GGA-PBEsol gives the (100) surface of Mg2NiRh5Si2 (P4/mbm) a vacuum work function of 4.13 eV.
r²SCAN gives the (012) facet of MnMoC (Pmn21) a γ_surf of 2.28 J m⁻².